Computed values

C54 TiGe2 (space group Fddd), (001) surface, 8.8 Å film | GGA-PBE | specific surface energy 1.5 J m⁻²
intermetallic RuFe (space group Pm$\bar{3}$m, No. 221) | CHGNet 0.3.0 (machine-learned potential) | mean atomic volume 13 Å³/atom
B$_{3}$As$_{2}$Sb (space group P3m1, No. 156), (11$\bar{2}$0) surface plane, film thickness 3.5 Å | PW91 (remark: doubtful: it includes the strain energy of another functional's geometry) | specific surface energy 0.9 J m⁻²
indium monoantimonide, (10$\bar{1}$0) slab, ~12 Å thick, outermost Sb replaced by As | PBE+D3 | conduction band minimum below the vacuum level 4.1 eV